DFT results

| compound | system | functional | lowest zone-center optical phonon frequency (negative if imaginary) [cm^-1] |
|---|---|---|---|
| ZnGeCl6 | sheet | PET-OMAD-S (machine-learned potential) | 73.19 |